Calculations on a surface Ti atom (bonded to 5 N, and to Cl of the adsorbate; 0.1 Å above the adsorbate-free surface's top heavy atom) beside adsorbed atomic Cl on bare TiN (100) substrate (coverage 0.86 per nm²) with PBEsol ΔSCF on r2SCAN+rVV10 geometries (remark: its lab check passed, but had no case like this; its calibration, in a metal, may not carry over) yield a core-level Ti 2p3/2 binding energy (from the Fermi level, calibrated to one measured line) of 455.19 eV. Calculations on a surface Ti atom (bonded to 8 Si, and to F of the adsorbate; 0.1 Å above the adsorbate-free surface's top heavy atom; one of 3 alike) beside reacted ClF3 (split into Cl (on Ti) and 3 × F (on Ti)) on bare (001) surface of C54-TiSi2 (coverage 0.64 per nm²) with r2SCAN ΔSCF on r2SCAN+rVV10 geometries (remark: its lab check passed, but had no case like this; the thin slab distorts; the surface is metastable, as it has a lower form; its calibration, in a metal, may not carry over; other products may be lower) yield a core-level Ti 2p3/2 binding energy (from the Fermi level, calibrated to one measured line) of 454.55 eV.